DFT results

With isotropic Eliashberg theory in r2SCAN, we obtain for Ho2Cu2In in P4/mbm a superconducting T_c within the isotropic approximation to Eliashberg theory of 1.4 K.
Calculations on ordered W0.5Mo0.5O2 in P-42_1m with Boltzmann equation in r2SCAN+U yield a proportion of κ_lat due to intermode phonon tunnelling at room temperature (Boltzmann transport, r²SCAN+U) of 0.54 % and a r2SCAN+U BTE mode-averaged phonon linewidth normalized by frequency at room temperature of 0.71 %.